We ran DFT-r2SCAN on neutral antisite Ag on the Cu sublattice (site 1 of 2) in tetragonal AgCu₂I₄ (I4̄) (supercell of 35 atoms) and found that its density of states N(E) averaged over approximately EF ± 0.4 eV is 0.749 states/eV per atom.

When Fe2Ni5 (R-3m) is calculated with DFT-r2SCAN, the total magnetic moment per atom is 1.30 Bohr magnetons per atom.

When a film with its surfaces parallel to the (110) planes of HfAuAg (thickness ~8 Å, Cu replacing the outermost Ag atoms) is calculated with HISS, the density of states N(E) averaged over approximately EF ± 0.2 eV is 0.376 states/eV per atom.

When a Sn substitutional on Al in tetragonal Co₃Al₂Si (P4/mmm) (substituted fraction x = 1/8) is calculated with DFT-HSE06, the density of states N(E) averaged over approximately EF ± 0.4 eV is 0.228 states/eV per atom, the spin polarization P close to the Fermi level is 10.82 %, the total spin magnetic moment of the cell is 8.17 Bohr magnetons and the maximum local spin moment is 0.956 Bohr magnetons.

When a (001) slab of tetragonal YCu₄P₂ (P4₂/mnm) (7.5 Å thick) is calculated with DFT-PBEsol, the density of states N(E) averaged over approximately EF ± 0.2 eV is 0.303 states/eV per atom.

We ran DFT-r2SCAN on a (100) slab of orthorhombic Re₃Ru (Imm2) (8.2 Å thick) and found that its surface energy is 3.45 J m⁻².

We ran DFT-HSE06 on a (100) slab of tetragonal ScNi₂Ge₂ (I4/mmm) (5.8 Å thick) and found that its calculated bandgap is 0.00 eV.

When trigonal Sc₆Ag₅AuAl₆ (P3) is calculated with r2SCAN+D3(BJ)-ATM, the average volume per atom is 18.3 Å³ per atom.

We ran r2SCAN+SOC on monoclinic Sn₃GeSi₁₀ (Cm) and found that its density of states N(E) averaged over approximately EF ± 0.4 eV is 0.083 states/eV per atom.

When a Co substitutional on Cu in tetragonal CsCu₄S₃ (P4/mmm) (substituted fraction x = 1/16) is calculated with DFT-PBEsol, the substitution energy is 0.21 eV.

We ran DFT-r2SCAN on a (110) slab of tetragonal MoP (I4₁md) (5.6 Å thick) and found that its nearest-neighbor distance averaged over all atoms is 2.369 Å, its geometric slab thickness excluding atomic radii is 4.625 Å and its closest atom–atom distance is 2.278 Å.

We ran DFT (LDA) on Cr substituting for Si (site 1 of 2) in SiSe2 (P21/c) (1 in 8) and found that its calculated energy gap between occupied and unoccupied states is 0.141 eV.

We ran DFT-r2SCAN on a Br substitutional on F (site 1 of 3) in a sheet of In₃SeF₇ (substituted fraction x = 1/21) and found that its cell length a is 6.900 Å, its separation of the outermost nuclei along the surface normal is 3.777 Å, its avg. dopant–NN distance (3 neighbors) is 2.819 Å and its ΔA_atom/A_atom is 1.487 %.

When rhombohedral NaLi₂WO₃F₃ (R3) is calculated with DFT-PBEsol, the vt (polycrystal) is 2.553 km s⁻¹ and the Debye temperature from elastic constants is 376.3 K.

When a (100) slab of tetragonal Fe₂ZnAl (I4̄m2) (3.6 Å thick) is calculated with PBEsol+SOC (remark: doubtful: it includes the strain energy of another functional's geometry), the surface energy is 1.93 J m⁻².

When an Au substitutional on Ag in tetragonal Ru₆CoAg (P4/mmm) (substituted fraction x = 1/4) is calculated with r2SCAN+SOC, the density of states N(E) averaged over approximately EF ± 0.4 eV is 1.212 states/eV per atom.